Formula; Space group; Method; Bulk elastic modulus [GPa]
tetragonal BaYCuFeO5; P4mm, No. 99; r2SCAN meta-GGA; 125
YbAlO3; Pnma; r2SCAN meta-GGA; 217
Pd3In2P; Cmcm; r2SCAN meta-GGA; 125
Fe3Ni8; C2/m; r2SCAN meta-GGA; 208
hexagonal Ta2Mo3Si; P63/mmc, No. 194; r2SCAN+rVV10; 247
cubic YHf3O; Pm-3m, No. 221; r2SCAN meta-GGA; 113
Ti4Mo2Si5; Ibam; r2SCAN meta-GGA; 181
VFeCoSi; F-43m; r2SCAN meta-GGA; 241
orthorhombic Mg3CuGa3; Imm2, No. 44; r2SCAN meta-GGA; 62
rhombohedral BaSrCuSi; R3m, No. 160; DFT (PBEsol); 20
Sr2ReN3; C2/c; r2SCAN meta-GGA; 108
BaZnBiAs; I4/mmm; r2SCAN+rVV10; 47
tetragonal ordered CoGa0.5Al0.5; P4/mmm, No. 123; r2SCAN meta-GGA; 184
TbAu2Al2; P4/nmm; r2SCAN meta-GGA; 114
Ca2VO3; P-3m1; r2SCAN+U; 137
tetragonal MnBe7Sn8Sb16; I-4, No. 82; r2SCAN meta-GGA; 50